Computed values

SevenNet-l3i5 (machine-learned potential) gives Ba<sub>2</sub>CuF<sub>2</sub>O<sub>2</sub> in I4/mmm (at a pressure of 2 GPa) a volume of 16.1 Å^3/atom.
DFT (LDA) gives BrLiO<sub>2</sub> in P4<sub>2</sub>/ncm (+1.2% equibiaxial strain in (001)) (remark: doubtful: it relaxed to a cell whose proportions differ from the given one's by over 8%) an energy relative to the unstrained structure of 0.791 meV per atom and a mean in-plane stress (negative in compression) of 0.852 GPa.
rVV10 predicts that C<sub>31</sub>H<sub>19</sub>N<sub>3</sub> in Cc (-1% equibiaxial strain in (001)) has a reciprocal of the direction-averaged inverse hole effective mass of 3.803 m_e, an energy relative to the unstrained structure of 0.076 meV per atom and a mean in-plane stress (negative in compression) of -0.103 GPa.
DFT-PBEsol predicts that Bi<sub>2</sub>Cs<sub>5</sub>K in P-6m2 has a volume of 53.5 Å^3/atom.